DFT results

formula & space group & method & result \\
\hline
TaMoS$_4$ & Pm, no. 6 & r2SCAN+rVV10 & hole mass (along b) 0.78 m_e; hole mass (along a) 0.84 m_e; hole mass (normal to the ab plane) 13 m_e \\
Na2CuZnF6 & P21/c & r2SCAN & volume 11.6 Å³ per atom \\
Y$_2$ScCrS$_6$ & P2$_1$/c, no. 14 & r2SCAN & elastic constant (C46) 0.2 GPa \\
CsPaOSe2 & P21/m & r2SCAN+rVV10 & field gradient Vzz (O) -2.29 ×10²¹ V/m²; field gradient's asymmetry (O) 0.12; quadrupole coupling size (O) 1.42 MHz; highest NQR line (O) 0.424 MHz \\
CaAu2In2 & P21/m & r2SCAN & mean Bader basin volume (Ca) 14.6 Å³; mean Bader basin volume (Au) 28.1 Å³; mean Bader basin volume (In) 23.4 Å³ \\
RbLi2ScBr6 & R-3 & r2SCAN+rVV10 & volume 31.5 Å³ per atom \\
C$_{28}$H$_{28}$Br$_2$Cd$_2$N$_4$O$_{10}$ & P-1, no. 2 & r2SCAN+rVV10 & bulk over shear modulus 2.16; longitudinal sound speed 3.23 km/s; transverse sound speed 1.73 km/s; mean sound speed 1.93 km/s; Debye temperature 261 K; minimum lattice thermal conductivity 0.77 W/(m K) \\
BaSrPt$_2$As$_2$ & P-3m1, no. 164 & r2SCAN+rVV10 & electrons per atom (filled shells, Ba 5p) 6.0; band centre from the Fermi level (filled shells, Ba 5p) -13.23 eV; electrons per atom (filled shells, Pt 5d) 9.2; band centre from the Fermi level (filled shells, Pt 5d) -3.00 eV; electrons per atom (filled shells, As 4s) 1.7; band centre from the Fermi level (filled shells, As 4s) -11.06 eV \\
HfTiAuIn & P4mm, no. 99 & r2SCAN & colour CIELAB (L*) 75; colour CIELAB (a*) -1; colour CIELAB (b*) 4; colour CIELAB (C*) 4 \\
SrLaMgIn & P4mm, no. 99 & r2SCAN & absorption of a small sphere in water (400 to 700 nm) 23 μm²/μm³; absorption of a small sphere in water (700 to 1350 nm) 5.7 μm²/μm³ \\
Co$_2$SbTe & P-6m2, no. 187 & r2SCAN & states at Fermi level with spin-orbit coupling 0.52 per eV per atom \\
Nb$_2$RhS$_6$ & C2/m, no. 12 & r2SCAN+rVV10 & bulk modulus 49 GPa \\
Ca$_3$Ni$_8$Pt & R-3m, no. 166 & r2SCAN & states at the Fermi level 0.64 per eV per atom \\
ordered Rb$_2$Te$_{0.5}$S$_{0.5}$ & P4/mmm, no. 123 & r2SCAN+rVV10 & volume 44.1 Å³ per atom \\
PbS2O3 & Pbca & r2SCAN+rVV10 & mean Bader charge (Pb) 1.45 e; mean Bader charge (S) 1.35 e; mean Bader charge (O) -1.39 e \\
Ti$_2$CuAl & P4/mmm, no. 123 & r2SCAN & formation energy -0.27 eV per atom \\